DFT results

| Compound | System | Theory | Remark | Substitution energy [eV] |
|---|---|---|---|---|
| rocksalt tin(II) selenide | substitutional nitrogen on the selenium site (N_{Se}), 1/16 substitution | revTPSS | doubtful: it includes the strain energy of another functional's geometry | 2.54 |